W$_{4}$SiC$_{3}$ [Fmm2] / PET-MAD-S 1.6 (machine-learned potential) / formation energy: 0.13 eV/atom
ZrS$_{2}$ (zirconium disulfide) [R$\bar{3}$m], at 2 GPa / rev-vdW-DF2 / volume: 21.9 Å³/atom